Computed values

aqueous conversion of [Co(H3SiO4)2(H2O)4]⁺ (octahedral, singlet, ligand bound by 2 O, protonated at O ×6) to [Co(H3SiO4)2(H2O)4]⁺ (octahedral, quintet, ligand bound by 2 O, protonated at O ×6), ligand, in any protonation state: silicate by ωB97M-V/SMD//B3LYP-D4 with no outer waters (remark: not checked against measurements) => standard ΔG at 25 °C 7.3 kJ mol⁻¹
wurtzite aluminum nitride, Zr-on-Al substitution complexed with an Y-on-Al substitution (Zr_{Al}–Y_{Al}), charge -1, spin 1, about Cs symmetry, nucleus: Al with 4 N at 1.88 to 1.90 Å, 5.41 Å from the atom with the most spin, mean of 2 alike by r2SCAN on HSE06 geometries (remark: sensitive to the k-mesh; the isotropic part lacks core polarization) => ²⁷Al Fermi contact coupling A_iso 3.96 MHz, ²⁷Al dipolar hyperfine coupling b (A∥ = a_iso + 2b) 0.30 MHz
Mo2C (dimolybdenum carbide) (space group Pbcn), Y-on-Mo substitution (Y_{Mo}) by PBEsol on r2SCAN geometries (remark: not checked against measurements) => defect formation energy of dissolved Y, chemical potentials fixed by bulk Y and bulk Mo 0.71 eV
β-Si3N4(10-10) slab, initially clean, following replacement of nitrogen by bromine (1.5 N nm⁻², 3 Br for each), reaction N(surface) + 3/2 Br2(g) → 3 Br(surface) + 1/2 N2(g), 1.32 nm² cell by r2SCAN+rVV10 (remark: not checked against measurements; a rebuilt layer, which a real surface needn't reach) => mean reaction energy between zero coverage and this coverage -6.09 eV
α-cristobalite SiO2 cut along the (101) plane and hydroxylated to 4.9 Q³ Si–OH groups per nm², etch step (*CH2)SiF(CH3)2 + HCl(g) → *CH3 + SiClF(CH3)2(g) (HCl breaking the last Si-C back bond), 1.63 nm² cell by transition-state theory on HSE06-D3(BJ)//r2SCAN+rVV10 (remark: r2SCAN+rVV10 missed its lab check on barriers) => log10 of the reaction rate per free site in s⁻¹ from the gas phase at 1 Torr and 25 °C -21.8, log10 of the reaction rate per free site in s⁻¹ from the gas phase at 1 Torr and 250 °C -11.4, log10 of the reaction rate per free site in s⁻¹ from the gas phase at 1 Torr and 600 °C -5.8, log₁₀ of the surface reaction rate constant k (s⁻¹) from the adsorbed state at 25 °C -18.4, log₁₀ of the surface reaction rate constant k (s⁻¹) from the adsorbed state at 250 °C -5.3, log₁₀ of the surface reaction rate constant k (s⁻¹) from the adsorbed state at 600 °C 1.7
rearranged OH-terminated amorphous Ta2O5 after adsorption of 3.1 HCl/nm², removal of one surface atom as H2O(g), 1.27 nm² cell by HSE06//r2SCAN+rVV10 (remark: not checked against measurements; an upper bound; one patch of a glass that a learned potential made; the starting surface has a lower form) => energy cost of removal at the easiest site found, with any ligands abstracted from the surface 0.66 eV
initially bare Si(100), with buckled dimers (p(2×2)), after adsorbing 13.5 F per nm², removal of one surface atom as SiF2(g), 1.18 nm² cell by rev-vdW-DF2//r2SCAN+rVV10 (remark: not checked against measurements; a rebuilt layer, which a real surface needn't reach; an upper bound) => energy cost of removal at the easiest site found, with any ligands abstracted from the surface 1.81 eV
PdSi (palladium monosilicide) (space group Pnma), isolated 0.56 nm thick (100) slab, 8 atomic layers, both faces Si-terminated and cut 0.97 Å above the next Pd layer, 300 K, current along [010] by PBEsol + non-self-consistent spin-orbit coupling on rescaled r2SCAN geometries (remark: not checked against measurements) => ballistic conductance per unit width for a Fermi level shift of -0.2 eV 3.09 G₀/nm, ballistic conductance per unit width for a Fermi level shift of -0.1 eV 2.93 G₀/nm, ballistic conductance per unit width for a Fermi level shift of +0.1 eV 3.21 G₀/nm, ballistic conductance per unit width for a Fermi level shift of +0.2 eV 3.59 G₀/nm
monoclinic zirconium dioxide, interstitial O complexed with a Ti-on-Zr substitution (O_{i}–Ti_{Zr}), charge +1, spin 1/2, about C1 symmetry, nucleus: O with 1 O at 1.35 Å and 3 Zr at 2.20 to 2.78 Å, part of the defect and with the most spin by HSE06 hybrid DFT (remark: the sign means little, as η is near 1) => e²qQ/h for ¹⁷O 14.3 MHz, η_EFG 0.90
gas-phase ion-pair formation e⁻ + ZrCp(NMe2) → Zr(NMe2)⁺ (rearranged) + Cp⁻ + e⁻ by CCSD(T)//ωB97X-D3(BJ) (remark: not checked against measurements) => thermochemical threshold Eth(0 K) 8.47 eV
O_i near the a-Al2O3/a-InGaZn4O7 interface, 6.7 Å into the amorphous InGaZn4O7 from interface 1, bonded to 2 O at charge +2, bonded to 1 Ga + 1 In + 2 Zn at charge -2 by HSE06 hybrid DFT (remark: one site in one model) => net spin magnetic moment in charge state 0 0.00 μB, O–O bond length, the shortest bond of the O atom, in charge state 0 1.439 Å, IAO charge of the O atom, charge state 0 -0.55 e
Al(C2H5)(2,4-pentanedionato) on the Al-terminated (10-11) facet of Ni2Al3, acac: acetylacetonate by rev-vdW-DF2 => length of the longest C-O bond within the adsorbed species 1.50 Å
ordered GeSe0.25S0.75 (space group P-1), As-on-Ge substitution (As_{Ge}), an ordered alloy, on the 2i site with 2 S + 1 Se neighbours at a mean 2.47 Å by r2SCAN+rVV10 with HSE06 band edges (remark: this method missed its lab check) => max. stable charge state q 1 e, q_min (lowest stable charge state) -1 e
ferroelectric orthorhombic hafnia, Sc-on-Hf substitution (Sc_{Hf}), charge +1, spin 1, about C1 symmetry by r2SCAN on HSE06 geometries (remark: a lower, rearranged state exists; the electron may be partly the host's own) => spin population summed over all Hf atoms -0.06 electrons, spin population summed over all O atoms 2.08 electrons, spin population summed over all Sc atoms -0.02 electrons
RhAl (rhodium aluminide) (space group Pm-3m), Os diffusion via vacancies, starting from Os on Al's site and a vacancy of Al, whose lowest pair has Os moved to Rh's site by RPBE on r2SCAN geometries (remark: the same calculation in r2SCAN missed its lab check; an upper bound) => Q at fixed vacancy concentration 1.72 eV
Nb–O bond cleavage in NbO(OH)2-ONbO(OH)2 (a cluster model of Nb2O5) by HF2⁻ in aqueous solution, 3 further explicit waters, etchant at 1 mol/L, a path on which the metal first binds the new group by ωB97M-V/SMD//B3LYP-D4 (remark: this method missed its lab check; includes the metal's uptake of water; the metal may hold too few waters; forms with a further bridge, which can be much lower, were left out) => complexation free energy at 25 °C (reactant complex minus separated reactants) -27.4 kJ mol⁻¹, free energy of the second transition state (formation of the Nb–F bond) relative to the isolated reactants at 25 °C -48.6 kJ mol⁻¹, relative free energy of the bond-intact second intermediate bearing a new non-aqua ligand on the metal (25 °C, sum of isolated reactants set to zero) -106.3 kJ mol⁻¹, Gibbs free energy of the product complex relative to the separated reactants at 25 °C -84.4 kJ mol⁻¹
GaAs(100)-(2×2), ending in As dimers with one H each, C atom (in C5H16NSi, which has no bond to the surface; bonded to 3 H and Si; C-Si 1.86 Å) of reacted SiMe3(NMe2) (turned into C5H16NSi (with H from the slab, with no bond to the surface)), coverage 0.78 per nm² by HSE06 ΔSCF on r2SCAN+rVV10 geometries (remark: not checked against measurements; other products may be lower) => C 1s core-level shift relative to C bonded to 3 H and one Si in gas-phase SiMe3(NMe2) 1.21 eV
α-quartz GeO2 (space group P3121), interstitial H next to interstitial H, charge +1, spin 1/2, about C1 symmetry, nucleus: Ge with 4 O at 1.74 to 2.19 Å, with the most spin by DD-PBE0 on HSE06 geometries (remark: this charge is never the stable one) => e²qQ/h of ⁷³Ge -65.5 MHz, spin density integrated over the atom's Voronoi cell 0.483 electrons
anatase TiO2(001) fluorinated with 4.7 terminal F nm⁻², with 3.1 O nm⁻² each exchanged for 2 F, 1.28 nm² cell by r2SCAN+rVV10 (remark: a rebuilt layer, which a real surface needn't reach) => VBM of the upper half of the slab vs. vacuum -9.06 eV, E_CBM − E_vac for the slab's top half -6.31 eV
elementary step NH3* + I* → NH2* + HI* on Mo(111) by RPBE//rev-vdW-DF2 (remark: not checked against measurements) => reaction energy with each species adsorbed separately 1.91 eV
rock salt AlN with Sr on 12.5% of the cation sites and Ti on 12.5% of the cation sites, stress-free, one quasi-random Al36Sr6Ti6N48 cell by HSE06 on r2SCAN+rVV10 geometries (remark: this method missed its lab check) => theoretical band gap (counting any defect levels) 2.25 eV
4H-silicon carbide, F at an interstitial site complexed with a Si-on-C antisite defect (F_{i}–Si_{C}), 4H polytype, charge 0, spin 1/2, on the hexagonal site of C, about Cs symmetry, nucleus: Si with 4 C at 1.88 to 1.89 Å, 4.84 Å from the atom with the most spin by DD-PBE0 on HSE06 geometries (remark: this charge is never the stable one; the isotropic part lacks core polarization) => ²⁹Si isotropic hyperfine coupling constant -14.5 MHz, ²⁹Si dipolar hyperfine coupling T (A∥ = a_iso + 2T) -2.92 MHz
diamond-cubic germanium, substitutional N impurity complexed with a substitutional B impurity (N_{Ge}–B_{Ge}), net spin 0 μB at charge 0 and 1 μB at charge -1 by HSE06 hybrid DFT (remark: the pair isn't bound at some charges; such values missed their lab check) => luminescence band width at 0 K for capture of an electron by the defect with charge 0 0.07 eV, photoluminescence linewidth at 0 K for recombination of a valence-band hole with the defect in charge state -1 0.10 eV
single Ru adatom at a close-packed step of Ag(100) by transition-state theory on r2SCAN+rVV10 (remark: this method missed its lab check on barriers; the adatom is metastable, as it's lower once it enters or rearranges the surface) => single-path rate of terrace migration by hopping at 25 °C 2.4 s⁻¹, single-path rate of terrace migration by hopping at 100 °C 670 s⁻¹, single-path rate of terrace migration by hopping at 250 °C 420000 s⁻¹, single-path rate of terrace migration by hopping at 400 °C 1.5e+07 s⁻¹